Formula & Symmetry & Case & Functional & Remark & Result \\
\hline
ZnHg3Te4 & P-43m, No. 215 & - & PBEsol & - & mass density 7.479 g/cc; average nearest-neighbor distance 2.708 angstrom; lattice parameter a 6.394 angstrom; mean bond length at the Hg site for 4-fold coordination 2.812 angstrom; mean bond length at the Zn site for 4-fold coordination 2.645 angstrom \\
GaAl2PAs2 & P3m1 & (11-20) surface, 4.0 Å film & PBE & - & EA 3.61 eV \\
Hg2GeO4 & Fddd, No. 70 & free-standing 2D crystal, 1 monolayer & PBE+D3(BJ) & - & VBM depth below vacuum 6.84 eV \\
Ge3Si3N8 & Pm, No. 6 & - & PBEsol & - & lattice parameter a 7.813 angstrom; lattice constant b 2.994 angstrom; lattice parameter c 7.845 angstrom \\
HfSnSi2O8 & I-4m2, No. 119 & Ga substituting for Si (site 1 of 2), substituted fraction x = 1/6 & PBEsol & - & calculated largest energy gap near the Fermi level 2.746 eV; calculated energy gap between occupied and unoccupied states 0.000 eV \\
Hf3SnSe2S6 & - & neutral Se monovacancy in a sheet, 36-atom supercell & HSE06 & - & VBM depth below vacuum 6.54 eV \\
ZrTi2O & Cmmm & neutral Zr vacancy (4-fold site), 32-atom cell & WC & - & D(E) averaged from about 0.4 eV below to about 0.4 eV above E_F 0.839 states/eV per atom \\
Pb2F2ClBr & P4mm, No. 99 & S substituting for Cl, substituted fraction x = 1/4 & RPBE & - & total spin magnetic moment of the cell 1 μB; largest single-site spin moment (m_max) 0.499 μB \\
Co & - & thin (001)-oriented layer, thickness of about 14 Å, with substitution of the outermost Co by Fe & PBE & - & magnetization M 1.87 μB per atom \\
GaAlAs2 & R3m, No. 160 & neutral As-on-Ga antisite (site 2 of 2), 32-atom supercell & PBEsol & doubtful & total spin magnetic moment of the cell 0.130 μB; largest single-site spin moment (m_max) 0.015 μB \\
Si7Ge & P-43m, No. 215 & - & PBE & - & transverse elastic wave velocity in the polycrystal 4.763 km/s; Debye temperature from elastic constants 570.1 K \\
Ba2PCl(11-20) surface & R-3m, No. 166 & t_film = 4.6 Å & HSE06@PBE & - & calculated band gap 1.92 eV \\
InGaAl2N4(100) surface & I-4, No. 82 & t_film = 11.4 Å & PBEsol & - & γ_surf 2.63 J m⁻² \\
CrPS4 & C2/m, No. 12 & free-standing 2D crystal, 2-layer stack & LDA & - & EA 5.29 eV \\
ZrTaNb2N4 & P3m1, No. 156 & vanadium substituting for Ta, substituted fraction x = 1/4 & PET-OMat-S (machine-learned potential) & - & substitution energy E_sub 0.46 eV \\
KCd13 & Fm-3c, No. 226 & In substituting for Cd (12-fold site), substituted fraction x = 1/26 & PBE & doubtful: it includes the strain energy of another functional's geometry & substitution energy E_sub 0.33 eV \\